Simulation summary

## Zn2NCl (space group I-42d)
r2SCAN+D4 results
formation energy: -0.67 eV per atom

## defect chalcopyrite Hg2GeSe4 (space group I-4)
a calculation of effective masses (r2SCAN on HSE06's structure, without spin-orbit coupling) results
hole mass in the lightest direction: 0.71 mₑ
hole mass in the heaviest direction: 0.80 mₑ
holes' distance to the next band at their edge: 0.00 eV
electrons' least distance to the next band, among the states near their edge: 1.67 eV
holes' least distance to the next band, among the states near their edge: 0.00 eV
mean mass of the heavier carrier in r2SCAN: 0.74 mₑ

## lanthanum platinum borocarbide (space group No. 139)
derived from r2SCAN and from Eliashberg theory (on PBEsol's linear response) results
thermodynamic critical field at 0 K: 56 mT

## lithium cyanate (space group No. 160)
HSE06+D3 results
formation energy: -1.03 eV per atom